Computed values

* (11-20) CaPtAl2 surface (space group R3m, rhombohedral), 10.8 Å film: LDA+SOC (remark: doubtful) electronic DOS in a window of about ±0.2 eV centered on the Fermi energy 0.448 states/eV per atom
* Lu2GeTe (space group I-42d, tetragonal): LAK (remark: doubtful: it includes the strain energy of another functional's geometry) ΔE_f -0.62 eV/atom